Simulation summary

According to AM05, a neutral Se-on-Rh antisite in rhombohedral NaRhSe$_{2}$ (space group R-3m, No. 166) (28-atom cell, from the pure elements) (remark: doubtful: it includes the strain energy of another functional's geometry) has a formation energy E$_{f}$ of 1.83 eV.
According to r²SCAN, a neutral native O interstitial in tetragonal Ba$_{5}$Au$_{2}$O$_{8}$ (space group I4/mmm, No. 139) (30-atom cell, from the pure elements) has a formation energy E$_{f}$ of 0.67 eV.
At the SCAN+rVV10 level, a neutral Na monovacancy in monoclinic NaC$_{2}$O$_{2}$ (space group P2$_{1}$/c, No. 14) (40-atom cell, from the pure elements) (remark: doubtful: it includes the strain energy of another functional's geometry) shows a formation energy E$_{f}$ of 4.11 eV.
At the r²SCAN level, a neutral Al-on-Sb antisite (next to 1 Al and 3 In) in trigonal InAl$_{2}$PSb$_{2}$ (space group P3m1, No. 156) (54-atom cell, from the pure elements) shows a formation energy E$_{f}$ of 1.39 eV.
At the HSE level, a neutral B monovacancy in tetragonal Li$_{2}$BF$_{5}$ (space group I4$_{1}$/amd, No. 141) (32-atom cell, from the pure elements) (remark: doubtful: it includes the strain energy of another functional's geometry) shows a formation energy E$_{f}$ of 16.09 eV.
At the OFR2 level, a neutral C monovacancy in tetragonal Ti$_{2}$NbCN$_{2}$ (space group I4/mmm, No. 139) (30-atom cell, from the pure elements) (remark: doubtful: it includes the strain energy of another functional's geometry) shows a formation energy E$_{f}$ of 0.75 eV.
At the r2SCAN+SOC level, a neutral H interstitial in Nb2Ti3C5 (space group C2/m) (30-atom cell, from the pure elements) (remark: doubtful: it includes the strain energy of another functional's geometry) shows a formation energy E$_{f}$ of 1.28 eV.
According to HSE, a neutral Al-on-Ba antisite (14-fold site) in hexagonal Ba$_{5}$Al$_{6}$ (space group P-6m2, No. 187) (33-atom cell, Al-rich) (remark: doubtful: it includes the strain energy of another functional's geometry) has a formation energy E$_{f}$ of 1.19 eV.